Simulation summary

1. NaTl-type LiGa, electrons: r²SCAN + SOC (remark: The undoped crystal's own electrons and holes change the coefficient by 10 μV/K or more up to 10²¹ per cm³ at 300 K, up to 10²¹ at 600 K and up to 10²¹ at 900 K, and the second set's often at heavier doping and lower temperature too. Those values hang on the overlap, and on giving electrons and holes the same relaxation time. r2SCAN can close a real gap. HSE06 gives these bands no gap) highest power factor over relaxation time (300 K) 22 ×10¹⁰ W/(m K² s), highest power factor over relaxation time (600 K) 62 ×10¹⁰ W/(m K² s), highest power factor over relaxation time (900 K) 94 ×10¹⁰ W/(m K² s)
2. Ta3Ni2Si (space group Fd-3m): r²SCAN plasma energy 1.6 eV, root mean square Fermi speed 0.14 ×10⁶ m/s, coupling weighted logarithmic mean phonon energy 12 meV, coupling weighted root mean square phonon energy 16 meV, lambda times mean square phonon energy 140 meV², phonon energy below which half of lambda lies 13 meV